First-principles data

## orthorhombic CaGeO3 perovskite
Boltzmann equation in r2SCAN results
proportion of the phonon thermal conductivity due to interband tunnelling at 300 K in r2SCAN: 9.30 %
max/min LTC anisotropy at 300 K (DFT-r2SCAN + BTE): 1.10
worst-direction phonon thermal conductivity kph at 300 K (Boltzmann transport, r2SCAN): 8.38 W/mK
r2SCAN average phonon linewidth-to-frequency ratio at 300 K: 2.0 %
Tr(κL)/3 at 300 K from DFT (r2SCAN) and the Boltzmann transport equation: 8.83 W/mK

## BaTe2 (I4/mcm, tetragonal)
Boltzmann equation in r2SCAN results
proportion of the phonon thermal conductivity due to interband tunnelling at 300 K in r2SCAN: 7.00 %
max/min LTC anisotropy at 300 K (DFT-r2SCAN + BTE): 1.02
worst-direction phonon thermal conductivity kph at 300 K (Boltzmann transport, r2SCAN): 1.39 W/mK
r2SCAN average phonon linewidth-to-frequency ratio at 300 K: 2.7 %
Tr(κL)/3 at 300 K from DFT (r2SCAN) and the Boltzmann transport equation: 1.41 W/mK

## Zn2Al2S5 (P21)
Boltzmann equation in r2SCAN results
proportion of the phonon thermal conductivity due to interband tunnelling at 300 K in r2SCAN: 1.46 %
max/min LTC anisotropy at 300 K (DFT-r2SCAN + BTE): 1.38
worst-direction phonon thermal conductivity kph at 300 K (Boltzmann transport, r2SCAN): 7.60 W/mK
r2SCAN average phonon linewidth-to-frequency ratio at 300 K: 1.1 %
Tr(κL)/3 at 300 K from DFT (r2SCAN) and the Boltzmann transport equation: 8.85 W/mK

## Ba6ThO8 (Fm-3m)
Boltzmann equation in r2SCAN results
proportion of the phonon thermal conductivity due to interband tunnelling at 300 K in r2SCAN: 23.8 %
max/min LTC anisotropy at 300 K (DFT-r2SCAN + BTE): 1.00
worst-direction phonon thermal conductivity kph at 300 K (Boltzmann transport, r2SCAN): 1.60 W/mK
r2SCAN average phonon linewidth-to-frequency ratio at 300 K: 7.9 %
Tr(κL)/3 at 300 K from DFT (r2SCAN) and the Boltzmann transport equation: 1.60 W/mK